r2SCAN run on Cd4MnS4Se (No. 82), (100) facet, 4.6 Å film finished: total magnetic moment per atom = 0.5 μ_B/atom
PBEsol+SOC run on Li4MgCdCo2N4 (No. 6) (remark: not the ground state) finished: total magnetic moment per atom = 0.4 μ_B/atom
AM05 run on titanium vanadium oxide (Ti3VO8) (No. 21) finished: total magnetic moment per atom = 0.1 μ_B/atom
r2SCAN run on intermetallic Sc3Ru2Pt, (101)-oriented film, about 12 Å thick ({310} on the underlying cubic axes), with Co for the outermost Ru finished: total magnetic moment per atom = 0.1 μ_B/atom